DFT results

[r2SCAN+rVV10] XeF₄ (xenon tetrafluoride) (P2₁/c): calculated direct band gap = 3.73 eV, calculated energy gap including spin-orbit interaction = 3.43 eV